Calculated properties

Q: What does harmonic transition-state theory on optB88-vdW//rev-vdW-DF2 give for the reaction MoCp2* → Mo(cyclo[CCHCHCHCH])(Cp)* + H* on Si-terminated tetragonal MoSi2(112) (remark: the same calculation in rev-vdW-DF2 missed its lab check on barriers; the barrier may be too low, as DFT didn't follow the whole path)?
A: The log10(kf/s⁻¹) at 200 °C is -1.5, the log10(kf/s⁻¹) at 300 °C is 1.0, the log10(kf/s⁻¹) at 400 °C is 2.7 and the log10 of the reverse rate coefficient in s⁻¹ per surface site at 300 °C, for unit coverages of the reacting species is -6.4.